Task: estimate the rev-vdW-DF2 result for the band of the Hf-O stretch of OH bonded to Hf and Ti (mixed with the Hf-O stretch of O bonded to Hf and Ti; skeletal bend at Ti bonded to three Cl and two O; one mode per cell) at the reacting site after the step Hf-O-H* + TiCl4 → Hf-O-TiCl3* + HCl (earlier: HfCl4 binds at O-H and loses Cl as HCl, then H2O replaces the grafted group's Cl with OH, releasing HCl (three times)) on α-cristobalite SiO2(101) surface with 4.9 single silanol groups per nm² (1.6 nm² cell) (remark: the product may have lower forms).
Answer: ⟨d⟩ of the stretching bonds 2.048 Å

Q: What does rev-vdW-DF2 give for the band of the symmetric N-H stretch of hydrogen-bonded NH2 bonded to Si (one mode per cell) at the reacting site after the step N-H* + Hf(NMe2)4 → N-Hf(NMe2)3* + HNMe2 on amorphous Si3N4 at surface coverages of 4.3 nm⁻² for NH2 and 4.3 nm⁻² for NH (1.2 nm² cell) (remark: one small patch, and a learned potential made the glass; the product may have lower forms)?
A: The ⟨d⟩ of the stretching bonds is 1.018 Å.

Q: What does rev-vdW-DF2 give for the band of the symmetric Si-H stretch of SiH3 bonded to Ge (one mode per cell) at the reacting site after the step Si2H6(g) → SiH3* + SiH3* (at two bonded surface atoms (bare Si and bare Ge)) on otherwise H-covered Si(110) (1.3 nm² cell) (remark: the product may have lower forms)?
A: The ⟨d⟩ of the stretching bonds is 1.497 Å.

Q: What does rev-vdW-DF2 give for the band of the symmetric Si-Cl stretch of Cl bonded to Si (mixed with the motion of the slab's own bonds; skeletal bend at Al bonded to six O; one mode per cell) at the reacting site after the step O-H* + Si(nPr)Cl3 → O-Si(nPr)Cl2* + HCl on hydroxylated α-Al2O3(0001) with a bridging OH density of 15.3 nm⁻² (1.4 nm² cell) (remark: the product may have lower forms)?
A: The ⟨d⟩ of the stretching bonds is 2.123 Å.

Task: estimate the rev-vdW-DF2 result for the band of the C-H stretch of CH bonded to two C and Ir (the higher in wavenumber of 2 such; 4 modes per cell) at the reacting site after the step RuCp2 → Ru(C5H5)* + C5H5* on Ir(111) surface with a (2×2) overlayer of O in fcc hollows at 0.25 ML coverage (1.0 nm² cell) (remark: the product may have lower forms).
Answer: ⟨d⟩ of the stretching bonds 1.091 Å